Computed values

We ran r2SCAN + Landauer transport on the fcc Rh(111) / melt-quenched W2N (≈ 10 Å) / fcc Rh(111) trilayer (mean of 3 small samples, listed from the bottom up, close-packed rows parallel, the two leads aligned) (remark: this method missed its lab check on sharp joins of pure metals; a learned potential made the glass; it has moments that may be an artifact) and found that its area-specific resistance is 2.80 fΩ m².